First-principles data

[transition-state theory on RPBE//r2SCAN+rVV10] (101) surface of α-cristobalite SiO2 with 4.9 Q³ silanols per nm², reaction O-Ti(C5H5)(NMe2)2* + H2O → O-Ti(C5H5)(NMe2)(OH)* + HNMe2 (co-reactant's ligand exchange; following O-H* + TiCp(NMe2)3 → O-Ti(C5H5)(NMe2)2* + HNMe2; the grafted Ti is bonded to one O of the surface), periodic cell with a 1.63 nm² cross section (remark: r2SCAN+rVV10 missed its lab check on barriers; a higher saddle may lie on the way; a lower path may exist): log10 of the rate of crossing the barrier in s⁻¹ (from the gas at 1 Torr, per free site, 100 °C) = -9.7, log10 of the rate of crossing the barrier in s⁻¹ (from the gas at 1 Torr, per free site, 200 °C) = -7.2, log10 of the rate of crossing the barrier in s⁻¹ (from the gas at 1 Torr, per free site, 300 °C) = -5.6, log10 of the rate of crossing the barrier in s⁻¹ (from the gas at 1 Torr, per free site, 400 °C) = -4.5, log10 of the rate constant of crossing the barrier in s⁻¹ (from the adsorbed state, 100 °C) = -2.1, log10 of the rate constant of crossing the barrier in s⁻¹ (from the adsorbed state, 200 °C) = 1.1